First-principles data

r2SCAN+rVV10 run on α-cristobalite SiO2(101) surface with 4.9 single silanol groups per nm², band of the symmetric C-H stretch of CH3 bonded to In (2 modes per cell) at the reacting site after the step O-SiMe3* + InMe3 → O-InMe2* + SiMe4 (earlier: SiMe3(NMe2) binds at O-H and loses NMe2 as HNMe2), 1.6 nm² cell (remark: the product may have lower forms) finished: average bond length for the stretching mode = 1.091 angstrom, Cartesian IFC between the bonded atoms in the bond direction = 30.9 eV/Å²